compound	space group	functional	E<sub>form</sub> [eV atom⁻¹]
MnRh<sub>14</sub>Pt	#123	r²SCAN	-0.06
Hf2N2S	P-3m1	r²SCAN	-1.98
FrAlCl4	Pnma	r2SCAN+rVV10	-2.12
Hg<sub>3</sub>As<sub>2</sub>Br<sub>2</sub>	#2	r2SCAN+rVV10	-0.28
K<sub>2</sub>ReBr<sub>2</sub>Cl<sub>4</sub>	#12	r2SCAN+rVV10	-1.48
La<sub>3</sub>CuGa<sub>3</sub>	#12	r²SCAN	-0.59
Zr<sub>2</sub>MoAl<sub>3</sub>	#166	r²SCAN	-0.48
NiVO<sub>3</sub>	#2	r2SCAN+U	-1.98